Computed values

formula  space group  functional  theoretical density [g/cm^3]  cohesive energy per atom [eV atom⁻¹]
Mg3GeTe  R3m, #160  r2SCAN+rVV10  3.42  2.95
In2SrN2  R-3m, #166  r²SCAN  6.51  3.69